Simulation summary

When Ir (space group Fm-3m) (in shear on (110) along [001], other stresses relaxed) is calculated with r2SCAN meta-GGA, the minimum phonon frequency over q-points commensurate with a small supercell at a shear strain of 7% (excluding acoustic modes at Γ, imaginary given as negative) is 2.16 THz and the minimum phonon frequency over q-points commensurate with a small supercell at a shear strain of 10.5% (excluding acoustic modes at Γ, imaginary given as negative) is 0.49 THz.
We ran r2SCAN meta-GGA on Al (space group Fm-3m) (in shear on (111) along [-1-12], other stresses relaxed) (remark: past the first instability in r2SCAN) and found that its minimum phonon frequency over q-points commensurate with a small supercell at a shear strain of 17.5% (excluding acoustic modes at Γ, imaginary given as negative) is -0.89 THz and its minimum phonon frequency over q-points commensurate with a small supercell at a shear strain of 21% (excluding acoustic modes at Γ, imaginary given as negative) is -2.11 THz.
We ran r2SCAN meta-GGA on monoclinic Ga2O3 (space group C2/m) (β-gallia-type structure, axes b < c < a, β = 104°, in tension along [010], other stresses relaxed) (remark: past the first instability in r2SCAN) and found that its minimum phonon frequency over q-points commensurate with a small supercell at a tensile strain of 10% (excluding acoustic modes at Γ, imaginary given as negative) is 1.66 THz and its minimum phonon frequency over q-points commensurate with a small supercell at a tensile strain of 15% (excluding acoustic modes at Γ, imaginary given as negative) is -2.27 THz.